Calculated properties

Formula	Case	Theory	Remark	Result
(2×1)-reconstructed Si(001) slab with the remaining surface sites capped by Cl atoms	reaction Si3H8(g) → SiH(SiH3)2* + H* (dissociative adsorption) at the two atoms of one dimer (bare Si and bare Si), cell area 2.36 nm²	HSE06-D3(BJ)//r²SCAN+rVV10	r2SCAN+rVV10 missed its lab check on barriers	E<sub>act</sub> (adsorbed reactants → TS) 0.27 eV; barrier height measured from the separated reactants -0.74 eV; reverse activation energy 2.01 eV; effective barrier (largest climb from any state to a later one along the reaction path) 0.27 eV
(101)-oriented α-cristobalite SiO<sub>2</sub> with 4.9 single surface silanol groups per square nanometer	etch step (*O)3SiF + H2(g) → (*O)2SiHF + *OH (H2 breaking the Si-O back bond), cell area 1.63 nm²	rev-vdW-DF2//r²SCAN+rVV10	r2SCAN+rVV10 missed its lab check on barriers	E<sub>act</sub> (adsorbed reactants → TS) 2.45 eV; energy of the transition state with respect to the infinitely separated reactants 2.38 eV; reverse activation energy 0.95 eV